First-principles data

t-phase HfO<sub>2</sub> (space group P42/nmc) with 9.38 cation% Y and 9.38 cation% V, stress-free, one quasi-random Hf26Y3V3O64 cell / r²SCAN+rVV10 / CN_eff(Y): 7.5 / average length of bonds to Y: 2.303 Å / CN_eff(Hf): 6.4 / average length of bonds to Hf: 2.124 Å / CN_eff(V): 4.0 / average length of bonds to V: 1.757 Å
Hf<sub>0.5</sub>Zr<sub>0.5</sub>O<sub>2</sub>:(Y,W) in the polar Pca2₁ phase, on 6.25% and 3.12% of cation sites respectively, stress-free, one quasi-random Zr15Hf14Y2WO64 cell / r²SCAN+rVV10 / CN_eff(Y): 6.7 / average length of bonds to Y: 2.260 Å / CN_eff(Hf): 6.7 / average length of bonds to Hf: 2.132 Å / CN_eff(Zr): 6.7 / average length of bonds to Zr: 2.145 Å
ZrO<sub>2</sub> in the polar orthorhombic Pca2_1 structure with Y replacing 3.12% and Gd replacing 3.12% of the cations, charge-balanced by vacancies on 1.56% of the O sites, stress-free, one quasi-random Zr30YGdO63 cell / r²SCAN+rVV10 / CN_eff(Y): 6.7 / average length of bonds to Y: 2.270 Å / CN_eff(Zr): 6.6 / average length of bonds to Zr: 2.144 Å / CN_eff(Gd): 6.1 / average length of bonds to Gd: 2.295 Å
antipolar orthorhombic (Pbca) ZrO<sub>2</sub> doped with 12.5 cat.% Y, charge-compensated by oxygen vacancies on 3.12% of the O sites, clamped to the polar phase's (111) plane at -2% biaxial strain, in its own lowest orientation, one quasi-random Zr28Y4O62 cell / r²SCAN+rVV10 / CN_eff(Y): 6.8 / average length of bonds to Y: 2.282 Å / CN_eff(Zr): 6.6 / average length of bonds to Zr: 2.132 Å / CN_eff(O): 3.4 / average length of bonds to O: 2.145 Å
t-phase HfO<sub>2</sub> (space group P42/nmc) with 3.12 cation% Y and 3.12 cation% P, stress-free, one quasi-random Hf30YPO64 cell / r²SCAN+rVV10 / CN_eff(Y): 7.8 / average length of bonds to Y: 2.310 Å / CN_eff(Hf): 6.5 / average length of bonds to Hf: 2.127 Å / CN_eff(P): 4.0 / average length of bonds to P: 1.561 Å